HISS predicts that monoclinic LiC2O2 (C2/m) has a mean atomic volume of 11.1 Å^3/atom.

PBEsol+D3(BJ) predicts that Rb4HgP2 (R-3m) (remark: without LO-TO splitting) has a highest Γ-point phonon frequency of 356 cm⁻¹.

DFT (LDA) predicts that tetragonal ordered AgSi0.5Sn0.5 (P4/mmm) has a mean atomic volume of 18.0 Å^3/atom.

DFT (LDA) gives tetragonal BaS2 (I4/mcm) a formation energy from the elements of -1.56 eV per atom.

optB88-vdW gives Zr3NbC4 (Cmmm) a mean atomic volume of 12.6 Å^3/atom.

EAM (force field) predicts that monoclinic Ti2CuAl3 (P2/m) (remark: doubtful: it relaxed to a cell whose proportions differ from the given one's by over 8%) has a mean atomic volume of 16.3 Å^3/atom.

MACE-MPA-0 (machine-learned potential) predicts that monoclinic BaPtO3 (C2/m) has a formation energy from the elements of -1.64 eV per atom.

SCAN+rVV10 gives CdGe2I6 (C2/m) a formation energy from the elements of -0.67 eV per atom.